{"compound": "Mn6ZnSn", "space_group": "P-6m2", "method": "r²SCAN", "remark": "not the ground state; doubtful: it includes the strain energy of another functional's geometry", "enthalpy of formation [eV/atom]": 0.35}
{"compound": "monoclinic CuAgIn2S3Te", "space_group": "Cm", "method": "MS2", "remark": "doubtful: it includes the strain energy of another functional's geometry", "enthalpy of formation [eV/atom]": -0.36}
{"compound": "Pb3Ge3S2Se4", "space_group": "P-3m1", "method": "DFT-LDA", "remark": "doubtful: it includes the strain energy of another functional's geometry", "enthalpy of formation [eV/atom]": -0.38}
{"compound": "hexagonal SRO", "space_group": "P63/mmc", "method": "BEEF-vdW", "remark": "doubtful: it includes the strain energy of another functional's geometry", "enthalpy of formation [eV/atom]": -1.82}